Calculated properties

Formula; Space group; Functional; Remark; Calculated bandgap energy [eV]
SmAsO4; I41/a; HSE06; 4f levels left out; 6.17